Crystal; Space group; System; Functional; Remark; Result
GeGa4Se7; P-3m1; -; r2SCAN+rVV10; -; V/N 21.8 A^3/atom
Au5Cu3; I4mm; -; HSE06; -; B0 140 GPa
W2Ta3; C2/m; -; PBEsol; -; V/N 16.7 A^3/atom
PdPt2Co; P4/mmm; -; PBEsol; without LO-TO splitting; highest optical phonon frequency at Γ 253 cm-1
Pb5Sn3O8; Cm; -; evGW0@r2SCAN; -; calculated band gap Eg 2.46 eV
NiMo4Ti5; P4/mmm; -; r²SCAN; -; E_f -0.11 eV per atom
Co6RhAg3; P3m1; on the lattice of Ir3RhCo6; HSEsol; -; net spin moment 1.25 μB/atom
Cr10W; C2/m; -0.5% biaxial strain in the (010) plane; r²SCAN; -; "longest W bond length in the first coordination shell 2.900 Å; strain along the (010) plane normal 0.280 %"
InMnTa2; P4/mmm; -; AM05; -; B0 175 GPa
LaZnSb; P63/mmc; -; HSE06; -; calculated band gap Eg 0.00 eV
PtCePO; P4/nmm; -; r²SCAN; -; D(E) averaged from about 0.2 eV below to about 0.2 eV above EF 1.198 states/eV per atom
Ti12AlSi5C6; P-62m; -; PET-OMAD-S (machine-learned potential); -; "C44 141.7 GPa; VRH Poisson's ratio 0.205; polycrystalline longitudinal sound velocity 8.396 km/s; vt (polycrystal) 5.114 km/s; ΘD (elastic) 720.2 K"
C14H8Se2; P21/c; -; rVV10; doubtful; direction-averaged hole mass mh (harmonic mean) 2.096 m_0
Hf2Al2BaO8; P-3; on the lattice of BaAl2Ti2O8; PBEsol; -; average electron effective mass 0.49 m_0
TlMg7; P-6m2; -; LAK; -; E_f 0.05 eV per atom
C18H14O2Se2; P-1; -; r2SCAN+D3(BJ); -; "length of lattice vector a 3.859 Å; cell length b 10.03 Å; unit-cell parameter c 10.79 Å; ρ_calc 1.825 g cm⁻³; average nearest-neighbor distance ⟨dNN⟩ 1.174 Å; shortest Se nearest-neighbour distance 1.870 Å"